## YbIn3 intermetallic [Pm-3m], (111) facet, t_film = 13.2 Å
LDA results
density of electronic states g(E) within roughly 0.2 eV on either side of the Fermi level: 0.575 states/eV per atom